Calculated properties

compound  symmetry  functional  magnetic moment [μB/atom]
antiperovskite SnCo3C  Pm-3m, #221  r2SCAN  0.58